{"formula": "ThCr2B6", "sg": "Immm", "case": "-3% uniaxial strain along [001], other dimensions held", "xc": "r²SCAN", "mean NN distance [Å]": 1.922, "shortest Th–X distance (X in the first shell) [Å]": 2.818, "longest Th–neighbour distance in the first coordination sphere [Å]": 3.510}
{"formula": "MgIn₃", "sg": "Pm3̄m, no. 221", "case": "constrained to the NaIn₃ lattice", "xc": "PBEsol", "mean NN distance [Å]": 3.256, "mean bond length between the Mg site and its 12 nearest neighbours [Å]": 3.256}
{"formula": "ordered HgSe₀.₄Te₀.₆", "sg": "I4̄m2, no. 119", "case": "constrained to the Cd₅Se₂Te₃ lattice", "xc": "PBEsol", "mean NN distance [Å]": 2.721, "mean bond length between the Hg site and its 4 nearest neighbours [Å]": 2.743}
{"formula": "Na3As-type Na₃P", "case": "constrained to the Na₃As lattice", "xc": "PBEsol", "mean NN distance [Å]": 2.931, "mean bond length between the P site and its 11 nearest neighbours [Å]": 3.127}
{"formula": "SnS2", "case": "sheet, +3% biaxial strain in its plane", "xc": "r²SCAN", "mean NN distance [Å]": 2.606, "thickness d from the bottommost to the topmost atom [Å]": 2.848, "shortest Sn–X distance (X in the first shell) [Å]": 2.606, "longest Sn–neighbour distance in the first coordination sphere [Å]": 2.606}
{"formula": "Mg2SnGeO6", "sg": "R3", "case": "+2.25% shear strain between [0001] and [11-20]", "xc": "PBE", "mean NN distance [Å]": 1.974, "shortest O–X distance (X in the first shell) [Å]": 1.893, "longest O–neighbour distance in the first coordination sphere [Å]": 2.302}
{"formula": "TaVO₅", "sg": "P2₁/m, no. 11", "xc": "PBE+D3(BJ)", "remark": "doubtful: the cell's symmetry or starting geometry may have kept it from a lower structure", "mean NN distance [Å]": 1.794, "longest O–neighbour distance in the first coordination sphere [Å]": 2.112}
{"formula": "Cu₂CdSnO₄", "sg": "P3̄m1, no. 164", "case": "+1.6% (112̄0) biaxial strain, out-of-plane dimension fixed", "xc": "r²SCAN", "mean NN distance [Å]": 1.925, "shortest Sn–X distance (X in the first shell) [Å]": 2.225, "longest Sn–neighbour distance in the first coordination sphere [Å]": 2.241}